compound  symmetry  functional  bare conduction-electron plasma energy Ep [eV]  minimum principal-axis bare plasma energy ħω_p,min [eV]  ħω of the lowest plasmon [eV]  width of the transparent region above the plasmon frequency [eV]  localized surface plasmon resonance quality factor −ε1/ε2 at 633 nm  solar absorptance of an opaque sample [%]
Y2Cu2Se  R-3m  r2SCAN  3.81  2.75  2.30  0.00  1.0  45